Simulation summary

Compound & Symmetry & Functional & Density of states within about 0.2 eV of the Fermi level [states/eV per atom] \\
\hline
WNbSiGe & Pmm2 & r2SCAN+rVV10 & 0.522 \\
hexagonal Ga2Ni4YZr & P-6m2 & vdW-DF3-opt2 & 0.671 \\